Calculated properties

formula, space group, theory, result
orthorhombic Ca2ZnSi3, "Fmmm, orthorhombic", r²SCAN, calculated density 3.08 g/cc; energy above the convex hull of competing phases -18 meV/atom; energy of cohesion 3.77 eV/atom; density of states at the Fermi level 0.34 per eV per atom
triclinic Be6Nb2VN9, "P1, triclinic", r²SCAN, energy of cohesion 5.73 eV/atom